DFT results

crystal	system	method	remark	result
conversion of the ring species cyclo[C(CC)CCHCHCHCH]* to cyclo[C(CC)CCCHCHCH]* with release of H* onto Ru(10-15)	-	harmonic transition-state theory on r2SCAN+rVV10//rev-vdW-DF2	the same calculation in rev-vdW-DF2 missed its lab check on barriers	log10 kf(200 °C) in s⁻¹ 7.5; log10 kf(300 °C) in s⁻¹ 8.5; log10 kf(400 °C) in s⁻¹ 9.2; log10 of the reverse rate coefficient in s⁻¹ per surface site at 300 °C, for unit coverages of the reacting species 7.2
low-density amorphous InGaZnO4 (5.53 g/cm³)	O atom (bonded to 1 In, 1 Ga and 1 Zn; 3.22 Å from the defect) at interstitial H (charge -1; as H on metal; nearest metals Zn at 1.6 Å, Zn at 1.7 Å, Zn at 2.5 Å, Zn at 2.9 Å and Zn at 3.1 Å)	LAK on r2SCAN geometries	such values missed their lab check; a learned potential made the glass; usually not the lowest form at this charge; includes a lasting rearrangement of the glass	¹⁷O C_Q 4.70 MHz